Relaxed structures from a DFT study of Mg at the Σ13 (510)[001] symmetric tilt grain boundary in fcc Al

They can include metastable forms and reference structures, such as a clean host or a free molecule. Learned potentials proposed many of the starting structures, and made any amorphous part.

A slab (Al204), relaxed in r2SCAN with the first 30 atoms held:
204
Lattice="11.984 0 0 0 10.1844 0 0 0 39.64" pbc="T T F"
Al 2.999 7.162 18.449
Al 6.994 7.162 18.449
Al 10.988 7.162 18.449
Al 1.002 9.094 18.593
Al 4.996 9.094 18.593
Al 8.991 9.094 18.593
Al 2.999 0.992 18.834
Al 6.994 0.992 18.834
Al 10.988 0.992 18.834
Al 1.002 2.989 19.259
Al 4.996 2.989 19.259
Al 8.991 2.989 19.259
Al 2.999 4.817 20.253
Al 6.994 4.817 20.253
Al 10.988 4.817 20.253
Al 1.002 0.695 20.604
Al 4.996 0.695 20.604
Al 8.991 0.695 20.604
Al 1.002 6.855 20.649
Al 4.996 6.855 20.649
Al 8.991 6.855 20.649
Al 2.999 8.909 20.614
Al 6.994 8.909 20.614
Al 10.988 8.909 20.614
Al 1.002 3.091 21.874
Al 4.996 3.091 21.874
Al 8.991 3.091 21.874
Al 2.999 1.053 22.342
Al 6.994 1.053 22.342
Al 10.988 1.053 22.342
Al 2.992 9.678 6.607
Al 6.986 9.678 6.607
Al 10.981 9.678 6.607
Al 0.995 1.365 6.861
Al 4.99 1.365 6.861
Al 8.985 1.365 6.861
Al 2.993 3.332 7.236
Al 6.987 3.332 7.236
Al 10.982 3.332 7.236
Al 0.996 5.277 7.618
Al 4.991 5.277 7.618
Al 8.985 5.277 7.618
Al 2.994 7.261 7.934
Al 6.989 7.261 7.934
Al 10.984 7.261 7.934
Al 0.997 9.214 8.469
Al 4.991 9.214 8.469
Al 8.986 9.214 8.469
Al 2.993 1.006 8.887
Al 6.988 1.006 8.887
Al 10.983 1.006 8.887
Al 0.997 2.945 9.237
Al 4.991 2.945 9.237
Al 8.986 2.945 9.237
Al 2.993 4.894 9.61
Al 6.988 4.894 9.61
Al 10.983 4.894 9.61
Al 0.996 6.838 9.973
Al 4.99 6.838 9.973
Al 8.985 6.838 9.973
Al 2.991 8.777 10.41
Al 6.986 8.777 10.41
Al 10.98 8.777 10.41
Al 0.995 0.563 10.827
Al 4.989 0.563 10.827
Al 8.984 0.563 10.827
Al 2.993 2.54 11.215
Al 6.987 2.54 11.215
Al 10.982 2.54 11.215
Al 0.996 4.488 11.6
Al 4.99 4.488 11.6
Al 8.985 4.488 11.6
Al 2.993 6.432 11.968
Al 6.987 6.432 11.967
Al 10.982 6.432 11.968
Al 0.994 8.382 12.361
Al 4.989 8.382 12.361
Al 8.983 8.382 12.361
Al 2.992 0.165 12.755
Al 6.987 0.165 12.755
Al 10.981 0.165 12.755
Al 0.996 2.146 13.156
Al 4.99 2.146 13.156
Al 8.985 2.146 13.156
Al 2.996 4.111 13.571
Al 6.991 4.111 13.571
Al 10.985 4.111 13.571
Al 0.998 6.061 13.958
Al 4.993 6.061 13.958
Al 8.987 6.061 13.958
Al 2.995 7.997 14.333
Al 6.99 7.997 14.333
Al 10.984 7.997 14.333
Al 0.999 9.955 14.706
Al 4.994 9.955 14.706
Al 8.989 9.955 14.706
Al 2.998 1.756 15.091
Al 6.993 1.756 15.091
Al 10.988 1.756 15.091
Al 1.002 3.737 15.522
Al 4.996 3.737 15.522
Al 8.991 3.737 15.522
Al 2.998 5.688 15.953
Al 6.993 5.688 15.952
Al 10.988 5.688 15.953
Al 0.999 7.59 16.32
Al 4.994 7.59 16.32
Al 8.989 7.59 16.32
Al 2.997 9.533 16.645
Al 6.991 9.532 16.645
Al 10.986 9.533 16.645
Al 1 1.348 16.965
Al 4.994 1.348 16.965
Al 8.989 1.348 16.965
Al 2.998 3.386 17.447
Al 6.992 3.386 17.447
Al 10.987 3.386 17.447
Al 1.001 5.338 18.012
Al 4.996 5.338 18.012
Al 8.99 5.338 18.012
Al 1 9.133 22.618
Al 4.995 9.133 22.617
Al 8.99 9.133 22.617
Al 2.996 7.189 22.779
Al 6.99 7.188 22.779
Al 10.985 7.189 22.779
Al 0.999 5.371 23.227
Al 4.993 5.371 23.227
Al 8.988 5.371 23.227
Al 2.998 3.422 23.737
Al 6.993 3.422 23.736
Al 10.988 3.422 23.737
Al 1.001 1.395 24.201
Al 4.996 1.395 24.2
Al 8.991 1.395 24.201
Al 3 9.584 24.544
Al 6.995 9.584 24.544
Al 10.989 9.584 24.544
Al 1.002 7.637 24.896
Al 4.997 7.637 24.896
Al 8.991 7.637 24.896
Al 2.997 5.72 25.252
Al 6.992 5.72 25.252
Al 10.986 5.72 25.252
Al 1 3.779 25.692
Al 4.995 3.779 25.692
Al 8.989 3.779 25.692
Al 2.996 1.798 26.101
Al 6.991 1.798 26.101
Al 10.986 1.798 26.102
Al 0.997 10.005 26.493
Al 4.992 10.004 26.492
Al 8.986 10.004 26.492
Al 2.994 8.034 26.872
Al 6.989 8.034 26.872
Al 10.983 8.034 26.872
Al 0.999 6.085 27.268
Al 4.993 6.085 27.268
Al 8.988 6.085 27.268
Al 2.997 4.135 27.668
Al 6.991 4.135 27.668
Al 10.986 4.135 27.668
Al 0.998 2.181 28.048
Al 4.993 2.181 28.048
Al 8.987 2.181 28.048
Al 2.994 0.227 28.435
Al 6.989 0.227 28.435
Al 10.983 0.227 28.435
Al 0.995 8.439 28.82
Al 4.99 8.439 28.82
Al 8.984 8.439 28.82
Al 2.995 6.471 29.231
Al 6.989 6.471 29.231
Al 10.983 6.471 29.231
Al 0.998 4.533 29.669
Al 4.993 4.533 29.669
Al 8.987 4.533 29.669
Al 2.996 2.583 30.038
Al 6.99 2.583 30.038
Al 10.985 2.583 30.038
Al 0.997 0.634 30.407
Al 4.992 0.633 30.408
Al 8.987 0.633 30.408
Al 2.995 8.881 30.76
Al 6.989 8.882 30.76
Al 10.984 8.881 30.76
Al 0.998 6.904 31.176
Al 4.992 6.904 31.177
Al 8.986 6.904 31.177
Al 2.996 4.948 31.71
Al 6.99 4.949 31.713
Al 10.985 4.948 31.71
Al 0.999 2.965 32.022
Al 4.993 2.964 32.023
Al 8.989 2.964 32.023
Al 2.994 1.021 32.407
Al 6.989 1.022 32.408
Al 10.984 1.021 32.407
Al 0.996 9.239 32.783
Al 4.991 9.241 32.785
Al 8.986 9.241 32.785
Al 2.996 7.362 33.04
Al 6.989 7.365 33.04
Al 10.983 7.362 33.04
